Computed values

S substituting for Al at the Σ5 (210)[001] symmetric tilt grain boundary in CsCl-type RuAl, substituting on the most open Al site, one solute atom per 1.19 nm² by r2SCAN (remark: not checked against measurements) → impurity segregation energy with respect to a substitutional lattice site in bulk RuAl (negative if bound) 0.56 eV